Compound	Space group	Theory	Energy of formation [eV/atom]
Y2ScInN4	I-4m2, No. 119	PET-MAD-S 1.6+D3(BJ) (machine-learned potential)	-1.6